DFT results

the gas-phase reaction ZrF4 + H2O → ZrF3(OH) + HF was studied in transition-state theory on ωB97M(2)//PBE0-D3(BJ) (remark: not checked against measurements; the saddle lies below the separated products; the barrier from the reactants' complex may be much higher), where its log10 of the rate per molecule in s⁻¹ at a co-reactant partial pressure of 100 Pa and 200 °C equals 2.2, its log10 of the rate per molecule in s⁻¹ at a co-reactant partial pressure of 100 Pa and 300 °C equals 2.4 and its log10 of the rate per molecule in s⁻¹ at a co-reactant partial pressure of 100 Pa and 400 °C equals 2.6.
an isolated pair of neutral Cr atoms (lowest electronic state found, relative to the separate atoms) was studied in scalar-relativistic ωB97M-V (remark: not checked against measurements), where its interaction potential at an internuclear distance of 1.1 Å equals 25.87 eV, its interaction potential at an internuclear distance of 1.2 Å equals 13.43 eV, its interaction potential at an internuclear distance of 1.3 Å equals 6.864 eV, its interaction potential at an internuclear distance of 1.4 Å equals 3.632 eV, its interaction potential at an internuclear distance of 1.5 Å equals 1.951 eV and its interaction potential at an internuclear distance of 1.6 Å equals 1.062 eV.
surface-bound BH on the (0001) facet of ruthenium (in-plane cell area 1.02 nm²) was studied in r2SCAN+rVV10//rev-vdW-DF2, where its E_form per adsorbate (mean, 1.0 nm⁻², reference states BH3(g), H2(g)) equals -1.84 eV, its E_form per adsorbate (mean, 5.9 nm⁻², reference states BH3(g), H2(g)) equals -2.18 eV, its E_form per adsorbate (mean, 11.8 nm⁻², reference states BH3(g), H2(g)) equals -2.04 eV, its E_form per adsorbate (mean, 15.7 nm⁻², reference states BH3(g), H2(g)) equals -1.91 eV, its E_form per adsorbate (mean, 16.7 nm⁻², reference states BH3(g), H2(g)) equals -1.88 eV and its E_form per adsorbate (mean, 17.7 nm⁻², reference states BH3(g), H2(g)) equals -1.85 eV.
B3 (zinc blende) Al0.75Sc0.25N containing 6.25 at.% substitutional Ca (cation-site basis) and 2.08% compensating V_N (N-site basis) (zero external stress, random alloy modelled by one Al33Sc12Ca3N47 SQS) was studied in r2SCAN+rVV10, where its CN_eff(N) equals 3.8 and its average first-shell bond length of N equals 1.945 Å.
H_i in low-density a-InGaZnO4 (ρ = 4.75 g/cm³) (charge -1, H coordinated by Zn at 1.71 Å and In at 1.81 Å, nearest-neighbour O of H at 2.57 Å) was studied in r²SCAN (remark: a learned potential made the glass; this method's wavenumbers just missed their lab check), where its harmonic ν_max of H equals 1577 cm⁻¹ and its H Bader charge equals -0.40 e.
Pt [No. 225] ((111)[-1-12] shear loading, all other σij = 0) was studied in r²SCAN (remark: a lower, probably false magnetic state was set aside; past the first instability in r2SCAN), where its lowest phonon frequency at 7% shear strain (small-supercell wavevectors, translational modes excluded, negative if imaginary) equals 1.72 THz and its lowest phonon frequency at 12.2% shear strain (small-supercell wavevectors, translational modes excluded, negative if imaginary) equals 1.18 THz.
Within HSE06 on r2SCAN geometries, an In atom (neighbours O at 2.08, 2.10, 2.13, 2.18 and 2.23 Å; nearest metal In at 3.12 Å; 4.67 Å from the defect) at an O vacancy (charge +1; the missing O was bonded to 3 In; nearest metals In at 1.5 Å, In at 1.9 Å, In at 3.4 Å, Zn at 3.5 Å and In at 3.5 Å) in amorphous In-Zn oxide (In:Zn = 2:1) (remark: a learned potential made the glass; it may ionize in a larger cell; this form is never the stable one in HSE06) is found to have a Ns↑ − Ns↓ in the atom's PAW sphere of 0.004 electrons, an atomic p spin population (PAW sphere) of 0.002 electrons and a spin-up minus spin-down d occupation in the atom's PAW sphere of 0.000 electrons.
MoSi2-type Ti2Pd [No. 139] (structure optimized with r2SCAN) was studied in HSE06 + Boltzmann transport with a constant mean free path (remark: the same calculation in r2SCAN missed its lab check), where its ordinary low-field Hall coefficient RH for B ∥ a at 295 K (negative for electrons) equals 0.977 ×10⁻¹⁰ m³/C, its low-field ordinary RH (295 K, H ∥ c) equals -0.244 ×10⁻¹⁰ m³/C and its ordinary ⟨RH⟩ (295 K, B → 0, orientation average) equals 0.570 ×10⁻¹⁰ m³/C.
Within rev-vdW-DF2, the reaction CH2NCH* → CH2N* + CH* on Si-terminated tetragonal MoSi2(112) (remark: this method missed its lab check; the surface itself rearranges) is found to have an ETS − EIS, with the adsorbed reactant as initial state of 1.46 eV.
A C atom (in CHO2, which has no bond to the surface; bonded to H and 2 O) of reacted HCOOH (split into CHO2 (with no bond to the surface) and H (on N)) on AlN(0001), with NH2 on three in four of the top Al atoms and NH3 on the rest (coverage 1.00 per nm²) was studied in r2SCAN ΔSCF on r2SCAN+rVV10 geometries (remark: not checked against measurements; the slab has an unscreened polarization field; other products may be lower), where its ΔEb(C 1s) relative to the C site with bonds to H and 2 O in an isolated HCOOH molecule equals -4.08 eV, its initial-state part of the C 1s shift (relative to C bonded to H and 2 O in gaseous HCOOH) equals -2.40 eV and its final-state (screening) part of the C 1s shift (relative to C bonded to H and 2 O in gaseous HCOOH) equals -1.68 eV.
gamma-MoNi3 (DFT-r2SCAN optimised structure, a0 < c0 < b0) was studied in r2SCAN + Boltzmann transport with a constant mean free path (remark: this method missed its lab check; so anisotropic that a polycrystal's value can lie far from the mean), where its apparent carrier conc. n_Hall at 295 K (from magnitude of avg. RH) equals 9.06 ×10²² cm⁻³ and its μ_Hall/ℓ (T = 295 K, MFP ℓ in nm) equals 0.667 cm²/Vs.
the gas-phase reaction CH3NHCHCH2 → CH3NCHCH2 + H was studied in ωB97M-V//PBE0-D3(BJ) (remark: not checked against measurements), where its ΔH_298K of reaction equals 360.0 kJ mol⁻¹.
Within rev-vdW-DF2, B–F bond cleavage in adsorbed BF on Ir(111), leaving B* and F* (remark: not checked against measurements) is found to have a reaction energy with each species adsorbed separately of 2.14 eV.
Within GGA-PBEsol, charge-compensated Gd/Ge co-doped polar orthorhombic ZrO2 (Pca2_1) with Gd on 6.25% and Ge on 3.12% of cation sites and vacancies on 1.56% of O sites (σ = 0, Zr29Gd2GeO63 SQS (one configuration), lowest path found for P reversal of 32 f.u., no constraint on the path) (remark: not checked against measurements; its saddle is one of uniform reversal) is found to have a polarization reversal barrier of 23.9 meV per formula unit.
Within r²SCAN, wurtzite Al0.67Sc0.33N with 8.33% B on the cation sublattice ((0001) epitaxial film, -2% biaxial strain, alloy modeled by one Al28Sc16B4N48 SQS) (remark: the same calculation in r2SCAN+rVV10 missed its lab check) is found to have a thickness-extensional coupling factor squared, k_t² of 8.1 %.
S segregated to the coincidence interface between Mo(001) and TiN(001) (0.79 nm² of interface per solute atom, surface cell ratio 8:9, relative rotation 45°, residual TiN strain -0.7% / -0.7%) was studied in RPBE (remark: not checked against measurements; an idealized interface, with no sites tried inside the TiN), where its E_seg at the most favorable segregation site, relative to a substitutional site in bulk Mo (negative if bound) equals -2.33 eV.
hydrolytic cleavage of the silicon–oxygen bond of the SiO2 model compound Si(OH)2F-OSiH3 by H3O⁺ in aqueous acid (no further explicit waters, etchant at 1 mol/L, associative path) was studied in DLPNO-CCSD(T)/CBS//B3LYP-D4 plus ωB97M-V/SMD solvation (remark: this method missed its lab check; with so few waters the separated reactants lie too high, so the etchant seems too reactive), where its reactant-complex free energy at 25 °C, referenced to the free reactants equals 9.3 kJ mol⁻¹, its relative Gibbs energy of TS1 (Si-O bond forming and H transfer, 25 °C, separated reactants taken as zero) equals 86.7 kJ mol⁻¹, its G(adduct intermediate) − G(separated reactants) at 25 °C equals 57.9 kJ mol⁻¹, its ΔG of TS2 vs. separated reactants (Si–O cleavage, 25 °C) equals 87.0 kJ mol⁻¹ and its ΔG(separated reactants → product complex) at 25 °C equals 45.6 kJ mol⁻¹.
Within transition-state theory on rev-vdW-DF2//r2SCAN+rVV10, the reaction Hf(NMe2)4 → Hf(NMe2)3* + NMe2* (Hf(NMe2)4 = tetrakis(dimethylamido)hafnium) at a full inhibitor layer of ethanol (bound by EtOH → C2H5O* + ½ H2; 5.9 per nm²) on bare Mo(110) (1.54 nm² cell, gas at 10 Pa) (remark: not checked against measurements; with estimated vibrations) is found to have a base-10 logarithm of the unimolecular rate constant from the adsorbed state in s⁻¹ at 250 °C of -21.1.
the splitting of a free MoOCl4 molecule into neutral MoCl4 and O fragments was studied in B2GP-PLYP-D3(BJ)//ωB97X-D3(BJ) (remark: not checked against measurements), where its bond dissociation energy D_0 equals 5.07 eV.
Within CCSD(T)//ωB97X-D3(BJ), the gas-phase dissociative ionization e⁻ + FeCpH → FeH + Cp⁺ + 2 e⁻ (remark: not checked against measurements; spin-contaminated) is found to have a thermochemical threshold at 0 K of 12.46 eV.
cyclo[CH(SiCl)CHCHCHCH]* decomposition to adsorbed cyclopentadienyl and SiCl* over Ni-terminated δ-Ni2Si(100) (indexed with b < a < c) was studied in RPBE//rev-vdW-DF2 (remark: not checked against measurements), where its reaction energy with each species adsorbed separately equals -0.05 eV.
Interstitial Ta in Si-I (charge 0, spin 1/2, about C3v symmetry, nucleus: Si with 4 Si at 2.36 Å, 5.93 Å from the atom with the most spin, mean of 3 alike) was studied in HSE (remark: sensitive to the k-mesh; the isotropic part lacks core polarization), where its smallest-magnitude principal value of the ²⁹Si hyperfine tensor equals -11.0 MHz, its intermediate-magnitude principal value of the ²⁹Si hyperfine tensor equals -11.1 MHz and its ²⁹Si A-tensor eigenvalue of greatest magnitude equals -13.0 MHz.
The reaction O-Si(SiCl3)Cl2* + H → O-Si(SiCl3)Cl* + HCl (ligand's removal by a hydrogen atom; following O-H* + Si2Cl6 → O-Si(SiCl3)Cl2* + HCl; the grafted Si is bonded to one O of the surface; SiCl3 = trichlorosilyl) on α-cristobalite SiO2(101) with 4.9 single silanols per nm² (1.63 nm² cell) was studied in rev-vdW-DF2//r2SCAN+rVV10 (remark: not checked against measurements), where its activation barrier relative to the adsorbed state equals 0.34 eV, its transition-state energy relative to the separated reactants equals 0.30 eV, its activation energy of the reverse reaction starting from the adsorbed products equals 0.60 eV and its energetic span of the reaction path, desorption included (largest rise from any state to a later one) equals 0.34 eV.
Within HSE06//r2SCAN+rVV10, the reaction S(surface) + 1/2 F2(g) → F(surface) + 1/2 S2(g) on monolayer MoS2 with 11.5 × 10¹⁴ cm⁻² of its sulfur atoms replaced by fluorine (surface area of 1.40 nm² per cell) (remark: not checked against measurements) is found to have an average reaction energy from zero to this coverage of -0.49 eV.
Within HSE06-D3(BJ)//r2SCAN+rVV10, the reaction Hf* + 4 F* + 3 Al(CH3)3(g) → Hf vacancy + HfF(CH3)3(g) + 3 AlF(CH3)2(g) at a top Hf atom (originally bonded to 6 F) on (100) facet of HfF4 (surface area of 1.52 nm² per cell) (remark: r2SCAN+rVV10 missed its lab check on which materials etch) is found to have an overall energy of reaction per atom etched of 3.96 eV.
gaseous LaCp⁻ (doublet, anion of: (cyclopentadienyl)lanthanum) was studied in ωB97X-D3(BJ), where its shortest La–C bond length (central atom to ligand) equals 2.727 Å and its largest La–C separation between centre and ligand equals 2.800 Å.
the breakup of the loosely bound anionic complex COBr⁻ into free Br⁻ and neutral CO in vacuum was studied in ωB97M-V//ωB97X-D3(BJ) (remark: not checked against measurements), where its reaction energy for dissociation at 0 K equals 0.13 eV.
Within r²SCAN, a Ga atom (neighbours O at 1.82, 1.87, 1.90 and 1.93 Å; nearest metal Zn at 3.20 Å; 2.46 Å from the defect) at interstitial H (charge 0; as H on metal; nearest metals Zn at 1.8 Å, Ga at 2.5 Å, Ga at 2.9 Å, Ga at 3.0 Å and Ga at 3.1 Å) in amorphous phase of In-Ga-Zn-O with 1:2:1 cation stoichiometry (remark: a learned potential made the glass; this method's Ga and In couplings were 30 to 70% too small in two measured radicals; the isotropic part lacks core polarization; this form is never the stable one in HSE06) is found to have an isotropic hyperfine coupling a_iso of gallium-69 of -48.8 MHz, a principal value of A(⁶⁹Ga) with the smallest magnitude of -48.2 MHz, a ⁶⁹Ga hyperfine principal value (intermediate in magnitude) of -48.9 MHz and a largest-magnitude principal component of the gallium-69 hyperfine interaction of -49.2 MHz.
Within TASK, V_O near the interfaces of SiO2 on the two polar faces of 4H-SiC (interface 2, 4H-SiC (000-1) (C face)/amorphous SiO2, d = 1.7 Å into the SiO2, site bonded to 2 Si atoms) (remark: one site in one model; shallow levels aren't counted) is found to have an equilibrium defect charge at EF − EV = 0, referenced to the 4H-SiC valence band of 2 e and a lowest-formation-energy charge state at the 4H-SiC conduction band minimum of -1 e.
An O atom (bonded to 2 In and 1 Ga; 2.99 Å from the defect) at interstitial H (charge +1; as a hydroxyl; nearest metals Ga at 2.5 Å, Ga at 2.6 Å, In at 2.7 Å, In at 3.0 Å and In at 3.0 Å) in amorphous In-Ga-O with In:Ga = 1:1 was studied in LAK on r2SCAN geometries (remark: such values missed their lab check; a learned potential made the glass), where its C_Q (e²qQ/h) of ¹⁷O equals 4.19 MHz.
Within r2SCAN+rVV10, 5-atom tungsten cluster on the (111) surface of silver (remark: this method missed its lab check; reactions weren't searched for, so a lower one may exist) is found to have an energy of a surface-bond-breaking form relative to the ground-state intact form of -2.31 eV.
single Nb atom on free-standing graphene with a six-atom vacancy (one ring removed) whose 6 edge atoms are each terminated by one H was studied in RPBE on r2SCAN+rVV10 geometries (remark: the same calculation in r2SCAN+rVV10 missed its lab check; the highest hop lies on one face, not in the crossing), where its saddle-point energy for passing through, measured from the free-atom limit equals -0.59 eV and its relative energy of the pass-through transition state (zero: adatom on pristine sheet) equals 0.14 eV.